Computed values

Calculations on F in an interstitial position in zircon-type ZrSiO4 with DD-RSH-CAM (remark: this charge state isn't settled) yield a nearest-neighbour F–Si distance, charge state +2 of 1.61 Å.